Computed values

According to DFT-PBEsol, Pd7InGe2 [Fmmm, #69] has a density of electronic states g(E) within roughly 0.4 eV on either side of the Fermi level of 0.301 states/eV per atom.
At the r2SCAN+SOC level, Hf3Zr2TiAg6 [Cmm2, #35] shows a density of electronic states g(E) within roughly 0.4 eV on either side of the Fermi level of 0.516 states/eV per atom and a mixing energy relative to HfZrAg2 and HfTiAg2 in the P4mm structure of 8.014 meV/atom.
According to hybrid DFT (HSE06), a neutral vacancy on the Sn sublattice in Ti2Ni2Sn [P4_2/mnm, #136] (40-atom host supercell) has a density of electronic states g(E) within roughly 0.4 eV on either side of the Fermi level of 0.422 states/eV per atom.
At the AM05 level, GaAl3N2SbAs [Cm, #8] shows a density of electronic states g(E) within roughly 0.4 eV on either side of the Fermi level of 0.264 states/eV per atom.
According to DFT-PBEsol, Pb substituting for Sn in In6Sn [R-3] (1 in 5) (remark: doubtful) has a density of electronic states g(E) within roughly 0.4 eV on either side of the Fermi level of 0.520 states/eV per atom.
At the hybrid DFT (HSE06) level, Cd substituting for Zn (site 2 of 3) in ScHf2Zn9 [C2/m] (1 in 27) shows a density of electronic states g(E) within roughly 0.4 eV on either side of the Fermi level of 0.497 states/eV per atom.
At the optB88-vdW level, substitutional Lu on the Ce site in CeNi2Al3 [P6/mmm, #191] (site fraction 1/6) shows a density of electronic states g(E) within roughly 0.4 eV on either side of the Fermi level of 1.447 states/eV per atom.
At the DFT (LDA) level, substitutional Ge on the Ga site in Ca3Cu7Ga2 [C2/m, #12] (site fraction 1/6) shows a density of electronic states g(E) within roughly 0.4 eV on either side of the Fermi level of 0.472 states/eV per atom.
At the HSE12s level, substitutional Cu on the Fe site (site 2 of 2) in Mn3Fe4 [R3, #146] (site fraction 1/20) shows a density of electronic states g(E) within roughly 0.4 eV on either side of the Fermi level of 0.391 states/eV per atom, a DOS spin polarization near E_F of -36.50 %, a total magnetization of the cell of 118.6 μ_B and a maximum local spin moment of 4.134 μ_B.
At the optB88-vdW level, LaZnHfAs3 [P2_1/m, #11] shows a density of electronic states g(E) within roughly 0.4 eV on either side of the Fermi level of 0.133 states/eV per atom.
According to DFT-PBEsol, In substituting for Mg (2-fold site) in BaMg5Au2 [Immm] (1 in 20) has a density of electronic states g(E) within roughly 0.4 eV on either side of the Fermi level of 0.539 states/eV per atom.
At the DFT (LDA) level, NiAs-type titanium monoselenide [P6_3/mmc, #194] shows a density of electronic states g(E) within roughly 0.4 eV on either side of the Fermi level of 0.720 states/eV per atom.
At the DFT (r2SCAN) level, substitutional Sc on the Hf site in HfCoSi [Pnma, #62] (site fraction 1/8) shows a density of electronic states g(E) within roughly 0.4 eV on either side of the Fermi level of 0.636 states/eV per atom.
At the DFT (r2SCAN) level, NbCuIn2 [P4/mmm, #123] shows a density of electronic states g(E) within roughly 0.4 eV on either side of the Fermi level of 0.263 states/eV per atom.
At the DFT-PBEsol level, substitutional Tl on the In site (4-fold site) in MgSnIn4S8 [R3m, #160] (site fraction 1/8) shows a density of electronic states g(E) within roughly 0.4 eV on either side of the Fermi level of 0.157 states/eV per atom.
According to optB88-vdW, a neutral native Zn interstitial in Ca2Pt4ZnSn3 [P-4m2, #115] (30-atom host supercell) has a density of electronic states g(E) within roughly 0.4 eV on either side of the Fermi level of 0.454 states/eV per atom.